At the PET-MAD-S 1.6 (machine-learned potential) level, LaAuS2 (space group Pmma) shows a bulk modulus B of 52 GPa.
According to optB86b-vdW, a 2D sheet of BrOYb (space group #129) (3 ML) has a cleavage energy E_cl of 0.33 J m-2.
At the HSE level, a neutral vacancy on the As sublattice (VAs) (next to 3 Ga and 1 In) in As2Ga3In3Sb4 (space group #8) (36-atom supercell, referenced to the pure elements) (remark: doubtful: it includes the strain energy of another functional's geometry) shows a defect formation energy of 3.04 eV.
According to PET-OMat-S (machine-learned potential), MgHfAs (magnesium hafnium arsenide) (space group #69) has a bulk modulus B of 70 GPa.
At the GAM level, a Hf substitutional on Pu (HfPu) in C15 Al2Pu (1/16 substitution) shows a ΔE_sub of 0.10 eV.
According to r²SCAN, NbRb3SSeTe2 (space group #8) has a mean atomic volume of 39.8 Å³ per atom.
At the r²SCAN level, a slab model of the (110) surface of Cu-Al compound CuAl5 (approximately 9 Å thick, {111} in cubic notation, with indium replacing the outermost aluminum) (remark: doubtful) shows an average DOS within approximately ±0.2 eV of the Fermi level of 0.353 states/eV per atom.
At the r²SCAN level, a (110)-oriented surface of Ga2SnTe (gallium tin telluride) (space group #122) (d_slab = 8.7 Å) shows a mean nearest-neighbor separation of 2.659 Å, a z_max − z_min of the slab's atomic positions of 7.552 Å and a minimum distance between any two atoms of 2.611 Å.
According to PBEsol+D3, a neutral Mg antisite on the Ge site (MgGe) in Al2GeMgN4 (space group #6) (32-atom supercell, referenced to the pure elements) (remark: doubtful: it includes the strain energy of another functional's geometry) has a defect formation energy of 2.13 eV.
According to OFR2, a neutral Au antisite on the Pt site (AuPt) (next to 8 Pd and 4 Pt) in Pt-Pd-Au compound Pt3Pd4Au (space group #12) (periodic cell with 32 atoms) has an average DOS within approximately ±0.4 eV of the Fermi level of 1.476 states/eV per atom.
According to r²SCAN, Rb2Co2NiS4 (rubidium cobalt nickel sulfide) (space group #69) has a largest on-site spin moment of 1.019 μB.
According to MS-B86bl, a (11-20)-oriented surface of Cu-Al compound CuAl3 (space group #166) (d_slab = 4.2 Å) (remark: doubtful: it includes the strain energy of another functional's geometry) has a surface energy σ of 1.16 J m-2.
According to GGA-PBEsol, a neutral Ga vacancy in La3Zn2Ga (space group Cmmm) (24-atom cell, from the pure elements) has a defect formation energy of 1.47 eV.
According to r²SCAN, a neutral Sn antisite on the Se site (SnSe) (site 4 of 6) in a sheet of SSe3SnTi (periodic cell with 36 atoms) has a height difference Δz between the highest and lowest atoms of 3.892 Å, an average outward relaxation of the first-neighbor shell around the defect of 0.350 Å and a maximum displacement of a host atom from its unrelaxed position of 0.402 Å.
At the DFT-LDA level, the (11-20) surface of ScPd2AgGa2 (space group P-3m1) (8.8 Å film) (remark: doubtful: it includes the strain energy of another functional's geometry) shows a surface energy σ of 1.65 J m-2.
According to rMS-RPBEl, a neutral Ag antisite on the Au site (AgAu) (next to 1 Ag and 7 In) in Au-Ag-In compound Au3Ag2In4 (space group #156) (periodic cell with 36 atoms) has an average DOS within approximately ±0.4 eV of the Fermi level of 0.352 states/eV per atom.
According to r²SCAN, a Sn substitutional on Ta (SnTa) in L12 Rh3Ta (1/8 substitution) has a length of lattice vector a of 3.871 Å, an avg. dopant–NN distance (12 neighbors) of 2.776 Å and a change in average atomic volume of 0.573 %.
According to r2SCAN+D3(BJ), a (100)-oriented surface of Ba-In-Ga compound BaIn2Ga2 (space group #139) (d_slab = 9.5 Å) has a work function of 3.72 eV.
According to r²SCAN, a neutral Mg antisite on the Zr site (MgZr) (site 5 of 5) in Mg-Hf-Zr compound Mg3HfZr12 (space group #123) (periodic cell with 32 atoms) has an average outward relaxation of the first-neighbor shell around the defect of -0.004 Å and a maximum displacement of a host atom from its unrelaxed position of 0.063 Å.
According to SG4, the (100) surface of CaMgCu (space group P4/nmm) (16.9 Å film) has a calculated E_gap of 0.00 eV.
At the HSE level, Hg substituting for Cd in MgCdSeTe (space group R3m) (1 in 16) shows a calculated widest band gap in the vicinity of the Fermi level of 1.756 eV and a calculated gap between the highest occupied and lowest unoccupied levels of 1.756 eV.
According to r2SCAN+D3(BJ), a 2D sheet of ZnSnO3 (zinc tin oxide) (space group #160) (1-layer slab) has a mean nearest-neighbor separation of 2.014 Å, a height difference Δz between the highest and lowest atoms of 4.358 Å and a length of lattice vector a of 3.244 Å.
According to r²SCAN, an Au substitutional on Pd (AuPd) in Mn-Fe-Pd-Ni compound MnFe2Pd2Ni7 (space group #115) (1/8 substitution) has a ΔE_sub of 0.37 eV.
At the r²SCAN level, Pb substituting for Sr in tetragonal SrTiO3 (space group I4/mcm) (1 in 8) shows a ΔE_sub of 4.69 eV.
According to r²SCAN, an AlAsIn2N2(100) slab (space group #44) (d_slab = 7.3 Å) has a surface energy σ of 0.97 J m-2.
At the HSE level, a Pb substitutional on Sn (PbSn) (4-fold site) in Ca-Rh-Ga-Sn compound Ca2Rh4GaSn3 (space group #21) (1/9 substitution) shows an average DOS within approximately ±0.4 eV of the Fermi level of 0.384 states/eV per atom.
At the r²SCAN level, a neutral vacancy on the Au sublattice (VAu) in Ag-Au-Sn compound Ag2AuSn (space group #123) (32-atom supercell, referenced to the pure elements) shows a defect formation energy of 0.58 eV.
According to revTPSS, a sheet of MoTe2 (space group P-6m2) (1 layer) has an effective mass of electrons of 0.52 m0.
At the r2SCAN+D3(BJ)-ATM level, an AlB2N2P(100) slab (space group #119) (d_slab = 7.4 Å) shows an electron affinity χ of 4.13 eV.
According to r²SCAN, RbKMnF6 (rubidium potassium manganese fluoride) (space group #216) has a magnetic moment of 0.33 Bohr magnetons per atom.
At the r²SCAN level, a neutral vacancy on the Ni sublattice (VNi) (next to 2 Co, 4 Fe and 6 Ni) in Fe-Co-Pt-Ni compound Fe3Co2Pt3Ni4 (space group #6) (periodic cell with 24 atoms) shows an average DOS within approximately ±0.4 eV of the Fermi level of 0.620 states/eV per atom, a DOS spin polarization near E_F of -47.34 %, a net μ_spin per cell of 32.92 μB and a largest on-site spin moment of 3.236 μB.
At the r²SCAN level, BrCl5Rb2Zr (space group #107) (remark: doubtful) shows a harmonic mean of the directional hole effective masses of 1.310 m0.